HfBi2FeO6 (P21/c, #14) | DFT-PBEsol | maximum local spin moment 3.429 μ_B
Cr3Ti4N7 (I4mm, #107) | hybrid DFT (HSE06) (remark: not the ground state) | maximum local spin moment 2.493 μ_B
CuSO4 (P21/m, #11), nanosheet, 3-layer stack | PBEsol+D3 (remark: not the ground state) | maximum local spin moment 0.001 μ_B
NiTeO4 (Imma, #74), (110) surface, film thickness 4.3 Å | DFT (r2SCAN) (remark: not the ground state) | maximum local spin moment 1.627 μ_B
FeSr2O3 (Immm, #71) | r2SCAN+rVV10 | maximum local spin moment 3.468 μ_B [lab value: FeSr2O3 (phase not stated): ordered moment 3.1 μB (for Fe)]
CrMgP2O7 (C2, #5) | revTPSS | maximum local spin moment 3.695 μ_B
WMnAl2O8 (Cmmm, #65) | DFT (LDA) | maximum local spin moment 2.585 μ_B
RuPbTeO6 (P312, #149), (11-20) surface, film thickness 10.5 Å | DFT-PBEsol | maximum local spin moment 1.104 μ_B